Calculated properties

Task: estimate the GW (G₀W₀@PBE) result for SiGe7 (P-43m).
Answer: calculated E_g 0.76 eV